First-principles data

According to r2SCAN-D4//ωB97X-D3(BJ), F-atom loss on electron ionization of gaseous POF2 (products: POF⁺ + F + 2 e⁻) (remark: not checked against measurements) has a 0 K thermochemical limit for the reaction of 15.16 eV.

At the r2SCAN with HSE06 band edges level, a substitutional B impurity at the N site in YAl3N4 [No. 8] (ordered alloy, Wyckoff position 2a, neighbors: 2 Al + 2 Y, mean distance 1.99 Å) shows a most positive stable charge state of 5 e and a minimum stable charge state of -1 e.

According to harmonic transition-state theory on r2SCAN+rVV10//rev-vdW-DF2, *HN(CH3)2 → *N(CH3)2 + *H on the Al/Ni-terminated NiAl(110) facet (remark: the same calculation in rev-vdW-DF2 missed its lab check on barriers) has a log10 of the forward rate constant in s⁻¹ at 200 °C of 3.5, a log10 of the forward rate constant in s⁻¹ at 300 °C of 5.2, a log10 of the forward rate constant in s⁻¹ at 400 °C of 6.4, a log10 of the reverse rate constant in s⁻¹ at 300 °C, per site at unit coverages of 7.1 and a log₁₀ of the surface reaction probability per collision from the gas phase at 300 °C of -1.8.

According to HSE06 on r2SCAN geometries, an O atom (bonded to 1 In and 3 Zn; 3.10 Å from the defect) at an O vacancy (charge 0; the missing O was bonded to 2 In and 2 Zn; nearest metals Zn at 1.6 Å, In at 2.0 Å, Zn at 2.1 Å, In at 2.3 Å and Zn at 3.4 Å) in non-crystalline In-Zn oxide of metal composition In:Zn = 1:1 (remark: such values missed their lab check; a learned potential made the glass; it may ionize in a larger cell) has a NQCC C_Q for ¹⁷O of 1.46 MHz.